Calculated properties

Calculations on gaseous SiF3(acac) (name: (acetylacetonato)trifluorosilane) with binary-encounter-Bethe (BEB) theory on G0W0 levels//ωB97X-D3(BJ) (remark: not checked against measurements) yield a total electron-impact ionization cross section at 12 eV of 0.213 Å², a total electron-impact ionization cross section at 15 eV of 0.955 Å², a total electron-impact ionization cross section at 20 eV of 4.39 Å², a total electron-impact ionization cross section at 30 eV of 10.8 Å², a total electron-impact ionization cross section at 50 eV of 17.2 Å² and a total electron-impact ionization cross section at 70 eV of 19.4 Å². With binary-encounter-Bethe (BEB) theory on G0W0 levels//ωB97X-D3(BJ), we obtain for gaseous BH2(OiPr) (name: isopropoxyborane) (remark: not checked against measurements) a total electron-impact ionization cross section at 12 eV of 0.0695 Å², a total electron-impact ionization cross section at 15 eV of 1.00 Å², a total electron-impact ionization cross section at 20 eV of 3.77 Å², a total electron-impact ionization cross section at 30 eV of 8.07 Å², a total electron-impact ionization cross section at 50 eV of 11.7 Å² and a total electron-impact ionization cross section at 70 eV of 12.6 Å². With binary-encounter-Bethe (BEB) theory on G0W0 levels//ωB97X-D3(BJ), we obtain for gaseous AlH2Br (name: bromodihydridoaluminium) (remark: not checked against measurements) a total electron-impact ionization cross section at 12 eV of 0.255 Å², a total electron-impact ionization cross section at 15 eV of 1.72 Å², a total electron-impact ionization cross section at 20 eV of 4.08 Å², a total electron-impact ionization cross section at 30 eV of 6.74 Å², a total electron-impact ionization cross section at 50 eV of 8.25 Å² and a total electron-impact ionization cross section at 70 eV of 8.19 Å². Calculations on gaseous HfCl3(OtBu) (name: (tert-butoxo)trichlorohafnium) with binary-encounter-Bethe (BEB) theory on G0W0 levels//ωB97X-D3(BJ) (remark: not checked against measurements) yield a total electron-impact ionization cross section at 12 eV of 0.167 Å², a total electron-impact ionization cross section at 15 eV of 3.08 Å², a total electron-impact ionization cross section at 20 eV of 9.45 Å², a total electron-impact ionization cross section at 30 eV of 18.2 Å², a total electron-impact ionization cross section at 50 eV of 25.3 Å² and a total electron-impact ionization cross section at 70 eV of 26.8 Å². With binary-encounter-Bethe (BEB) theory on G0W0 levels//ωB97X-D3(BJ), we obtain for gaseous AlMe2(vinyl) (name: dimethyl(vinyl)aluminium) (remark: not checked against measurements) a total electron-impact ionization cross section at 12 eV of 0.751 Å², a total electron-impact ionization cross section at 15 eV of 2.51 Å², a total electron-impact ionization cross section at 20 eV of 6.20 Å², a total electron-impact ionization cross section at 30 eV of 11.2 Å², a total electron-impact ionization cross section at 50 eV of 14.7 Å² and a total electron-impact ionization cross section at 70 eV of 15.2 Å². With binary-encounter-Bethe (BEB) theory on G0W0 levels//ωB97X-D3(BJ), we obtain for gaseous TaMeCl4 (name: tetrachloro(methyl)tantalum) (remark: not checked against measurements) a total electron-impact ionization cross section at 12 eV of 0.234 Å², a total electron-impact ionization cross section at 15 eV of 2.77 Å², a total electron-impact ionization cross section at 20 eV of 8.21 Å², a total electron-impact ionization cross section at 30 eV of 15.2 Å², a total electron-impact ionization cross section at 50 eV of 20.4 Å² and a total electron-impact ionization cross section at 70 eV of 21.3 Å². With binary-encounter-Bethe (BEB) theory on G0W0 levels//ωB97X-D3(BJ), we obtain for gaseous SO2I2 (name: diiododioxosulfur) (remark: not checked against measurements) a total electron-impact ionization cross section at 12 eV of 0.866 Å², a total electron-impact ionization cross section at 15 eV of 3.19 Å², a total electron-impact ionization cross section at 20 eV of 6.76 Å², a total electron-impact ionization cross section at 30 eV of 11.6 Å², a total electron-impact ionization cross section at 50 eV of 15.1 Å² and a total electron-impact ionization cross section at 70 eV of 15.6 Å². With binary-encounter-Bethe (BEB) theory on G0W0 levels//ωB97X-D3(BJ), we obtain for gaseous SO (name: sulfur monoxide) (remark: not checked against measurements) a total electron-impact ionization cross section at 12 eV of 0.154 Å², a total electron-impact ionization cross section at 15 eV of 0.512 Å², a total electron-impact ionization cross section at 20 eV of 1.46 Å², a total electron-impact ionization cross section at 30 eV of 2.96 Å², a total electron-impact ionization cross section at 50 eV of 4.29 Å² and a total electron-impact ionization cross section at 70 eV of 4.65 Å².